Simulation summary

According to RPBE on r2SCAN+rVV10 geometries, a short-circuited metal-insulator-metal stack (metal: Pt(111), insulator: wurtzite Al₀.₆₇Sc₀.₃₃N(0001)) (8 cation planes thick, ordered alloy with zigzag chains of the rarer cation, fcc Pt strained to fit the film, abrupt single-domain model, with Ru in place of the metal of the electrode's first plane at its top interface, polarized away from the top interface) (remark: not checked against measurements; an electrode reconstructed) has a modification-induced shift of the top electron barrier height relative to the unmodified interface of -0.23 eV.